DFT-r2SCAN gives Cu4Zn3Al2 in P-3m1 an electronic DOS in a window of about ±0.2 eV centered on the Fermi energy of 0.160 states/eV per atom. vdW-DF predicts that the (10$\bar{1}$0) surface plane of Nb-V-Pt compound Nb$_{3}$V$_{3}$Pt$_{2}$ in R32 (slab thickness = 10.1 Å) has an electronic DOS in a window of about ±0.2 eV centered on the Fermi energy of 1.348 states/eV per atom.